We ran GGA-PBEsol on the band of the antisymmetric N-C stretch of CH3 bonded to N (the higher in wavenumber of 2 such; 2 modes per cell) at the reacting site after the step O-H* + HfCp(NMe2)3 → O-Hf(NMe2)3* + CpH on (101)-oriented alpha-cristobalite SiO2 with 4.9 Q3 Si-OH surface sites per nm² (1.6 nm² surface cell) (remark: not checked against measurements; the product may have lower forms; rough, from few k-points) and found that its IR intensity per cell summed over both in-plane directions is 64 km/mol.